DFT results

[PBEsol] Pb2Sn2SeSTe2 (space group Pmm2, #25) (remark: doubtful: the cell and its end members may not have kept one structure): energy of mixing from PbSnSeTe and PbSnSTe in the Pmm2 structure = 5.834 meV/atom